Simulation summary

Compound & System & Method & Shortest bond length from Se to oxo [Å] & Longest bond length from Se to oxo [Å] & Bond length from Se to hydroxide [Å] \\
\hline
neutral complex [SeO$_{2}$(OH)$_{2}$] in water & tetrahedral, singlet & B3LYP-D4/C-PCM with no outer waters & 1.606 & 1.613 & 1.750 \\